Computed values

Formula  Theory  Remark  Result
gas-phase reaction [Li(NMe2)]2 → 2 Li(NMe2)  CCSD(T)//PBE0-D3(BJ)  not checked against measurements  reaction enthalpy for dissociation at 298 K 232.9 kJ/mol
the gas-phase reaction [Zn(SiMe3)2]2 → 2 Zn(SiMe3)2  PBE0-D3(BJ)  not checked against measurements; the dimer is a loose pair  reaction enthalpy for dissociation at 298 K 76.9 kJ/mol; ΔS(298 K, 1 bar) for the reaction 216 J/(mol K)
gas-phase reaction [GaMe2(NEtMe)]2 → 2 GaMe2(NEtMe)  ωB97M-V//PBE0-D3(BJ)  not checked against measurements  reaction enthalpy for dissociation at 298 K 190.8 kJ/mol; G(products) − G(reactants) at 298 K and 1 bar 118 kJ/mol; G(products) − G(reactants) at 500 K and 1 bar 72 kJ/mol; G(products) − G(reactants) at 700 K and 1 bar 28 kJ/mol
gas-phase reaction Al2(CH3CH2CH2CH2)2(CH3)4 → 2 Al(CH3CH2CH2CH2)(CH3)2  ωB97M-V//PBE0-D3(BJ)  not checked against measurements  reaction enthalpy for dissociation at 298 K 81.8 kJ/mol
gas-phase reaction [AgH]2 → 2 AgH  ωB97M-V//PBE0-D3(BJ)  not checked against measurements  reaction enthalpy for dissociation at 298 K 106.0 kJ/mol; G(products) − G(reactants) at 298 K and 1 bar 73 kJ/mol; G(products) − G(reactants) at 500 K and 1 bar 50 kJ/mol; G(products) − G(reactants) at 700 K and 1 bar 28 kJ/mol
gas-phase reaction [Ge(OH)2]2 → 2 Ge(OH)2  ωB97M-V//PBE0-D3(BJ)  not checked against measurements  reaction enthalpy for dissociation at 298 K 93.3 kJ/mol; G(products) − G(reactants) at 298 K and 1 bar 41 kJ/mol; G(products) − G(reactants) at 500 K and 1 bar 5 kJ/mol; G(products) − G(reactants) at 700 K and 1 bar -29 kJ/mol
gas-phase reaction [Sc(iBu)3]2 → 2 Sc(iBu)3  PBE0-D3(BJ)  not checked against measurements  reaction enthalpy for dissociation at 298 K 190.2 kJ/mol; ΔS(298 K, 1 bar) for the reaction 220 J/(mol K)
gas-phase reaction [Ag(NEtMe)]2 → 2 Ag(NEtMe)  ωB97M-V//PBE0-D3(BJ)  not checked against measurements  reaction enthalpy for dissociation at 298 K 210.1 kJ/mol; G(products) − G(reactants) at 298 K and 1 bar 150 kJ/mol; G(products) − G(reactants) at 500 K and 1 bar 106 kJ/mol; G(products) − G(reactants) at 700 K and 1 bar 64 kJ/mol